Al1 Ga1 In2 P4 (space group P-4m2) / GFN1-xTB (tight binding) / c44 38.69 GPa / VRH Poisson's ratio 0.315 / theoretical Vickers hardness (H_v, empirical model) 4.586 GPa / polycrystalline longitudinal sound velocity 5.354 km s⁻¹ / polycrystalline transverse sound velocity 2.784 km s⁻¹ / Debye temperature Θ_D from the average sound velocity 322.2 K
Cd6 S5 Te1 (space group P3m1) / Stillinger-Weber (force field) / c44 33.17 GPa / VRH Poisson's ratio 0.247 / polycrystalline longitudinal sound velocity 4.582 km s⁻¹ / polycrystalline transverse sound velocity 2.655 km s⁻¹ / Debye temperature Θ_D from the average sound velocity 295.4 K